DFT results

1. hexagonal LiI: SCAN energy relative to the rocksalt structure -19.31 meV/atom
2. GaAs, uniaxial strain ∥ [110]: +1.2%: GFN1-xTB (tight binding) energy relative to the unstrained cell 0.815 meV/atom, uniaxial stress, positive in tension 0.895 GPa